[rev-vdW-DF2] CHNH2/Ru(10-11) adsorption system: Bader net charge Q_ads = -0.29 e, Δφ on adsorption at 0.93 nm² per adsorbate = -0.82 eV, top harmonic vibrational frequency of the adsorbed species = 3385 cm-1
[rev-vdW-DF2] CF3C(O)2CHCO/Cu(111) adsorption system: Bader net charge Q_ads = -1.21 e, Δφ on adsorption at 1.41 nm² per adsorbate = 0.25 eV, top harmonic vibrational frequency of the adsorbed species = 3118 cm-1
[rev-vdW-DF2] Si-terminated IrSi(011) slab (axes b < a < c) carrying adsorbed IrH(PF3)3: Bader net charge Q_ads = -0.19 e, Δφ on adsorption at 1.57 nm² per adsorbate = -0.14 eV, top harmonic vibrational frequency of the adsorbed species = 1441 cm-1
[r2SCAN+rVV10] HfCl4 adsorbed on fluorinated anatase TiO2(001), with 4.7 terminal F per nm², adsorbed as the whole molecule, 0.78 per square nanometre (remark: the real surface's reconstruction is left out): sum of the net atomic Bader charges over the adsorbate = 0.14 e, change in vacuum level on adsorption = 0.08 eV
[rev-vdW-DF2] BC adsorbed on Al/Ni-terminated NiAl(110): Bader net charge Q_ads = -1.89 e, Δφ on adsorption at 0.94 nm² per adsorbate = 0.15 eV, top harmonic vibrational frequency of the adsorbed species = 1185 cm-1
[r2SCAN+rVV10] AlMe2(OiPr) adsorbed on bare Rh(111), adsorbed as the whole molecule, 1.01 per square nanometre (remark: partly dissociated, with a bond stretched by over 18%; at best metastable, as a reacted form is lower in r2SCAN+rVV10): sum of the net atomic Bader charges over the adsorbate = 0.52 e, ΔWF on adsorption = -0.89 eV
[rev-vdW-DF2] Al(C2H5)3I adsorbed on Al-terminated Al3Ta(110): Bader net charge Q_ads = -0.84 e, Δφ on adsorption at 1.4 nm² per adsorbate = 0.49 eV, top harmonic vibrational frequency of the adsorbed species = 2996 cm-1
[r2SCAN+rVV10] Hf(OMe)4 adsorbed on bare θ-TaN(0001), ending in Ta, coverage 1.12 per nm², intact (remark: partly dissociated, with a bond stretched by over 18%; the surface is metastable, as it has a lower form): sum of the net atomic Bader charges over the adsorbate = -0.85 e, ΔWF on adsorption = -2.15 eV
[rev-vdW-DF2] SiHI on Si-terminated hexagonal MoSi2(10-11) (remark: the surface itself rearranges; some starts fell apart, so it may be short-lived): Bader net charge Q_ads = -0.10 e, Δφ on adsorption at 1.07 nm² per adsorbate = -0.22 eV, top harmonic vibrational frequency of the adsorbed species = 2103 cm-1
[rev-vdW-DF2] MoH(CO)/Mo(110) adsorption system: Bader net charge Q_ads = -1.06 e, Δφ on adsorption at 1.12 nm² per adsorbate = -0.09 eV, top harmonic vibrational frequency of the adsorbed species = 1280 cm-1
[rev-vdW-DF2] Si2H6(ads) on (Ni,Si)-terminated NiSi(111) (Si precoverage = 2.6 atoms/nm²), simulation cell of 1.16 nm² in the surface plane: Bader net charge Q_ads = -0.04 e, adsorption-induced work function shift Δφ = -0.07 eV, top harmonic vibrational frequency of the adsorbed species = 2152 cm-1
[rev-vdW-DF2] WO(N(CH3)2) on W(110): Bader net charge Q_ads = -0.84 e, Δφ on adsorption at 1.14 nm² per adsorbate = -0.68 eV, top harmonic vibrational frequency of the adsorbed species = 2992 cm-1
[r2SCAN+rVV10] Zr(NEtMe)4 adsorbed on Si(100)-(2×1), with one OH and one H on each dimer, and every OH on the same side of the row, adsorbed as the whole molecule, 0.42 per square nanometre (remark: at best metastable, as a reacted form is lower in r2SCAN+rVV10): sum of the net atomic Bader charges over the adsorbate = 0.14 e, change in vacuum level on adsorption = -0.21 eV
[rev-vdW-DF2] ring-C6 adsorbed on Al/Co-terminated CoAl(110), ring-C6: a ring of bare carbon atoms: Bader net charge Q_ads = -2.79 e, Δφ on adsorption at 0.91 nm² per adsorbate = -0.13 eV, top harmonic vibrational frequency of the adsorbed species = 1268 cm-1
[r2SCAN+rVV10] atomic O adsorbed on fluorinated wurtzite ZnO(0001), with 5.6 bridging F per nm², coverage of 0.92 nm⁻² (remark: the slab has an unscreened polarization field; a bond of the surface opens): sum of the net atomic Bader charges over the adsorbate = -0.68 e, change in vacuum level on adsorption = 0.06 eV, unsigned net spin moment of the adsorbate by Hirshfeld population analysis = 0.00 Bohr magnetons
[r2SCAN+rVV10] SiH2(NHtBu)2 adsorbed on β-Si3N4(0001) with 6.0 NH2 and 6.0 NH per nm², adsorbed as the whole molecule, 0.67 per square nanometre: sum of the net atomic Bader charges over the adsorbate = 0.00 e, change in vacuum level on adsorption = 0.26 eV